Computed values

[r2SCAN with hybrid band edges] a-Y0.7Al0.3O1.5/GaN heterojunction (remark: a learned potential made the glass; this method failed a lab check: barrier for electrons): Ec(Y0.7Al0.3O1.5) - Ec(GaN) = 1.572 eV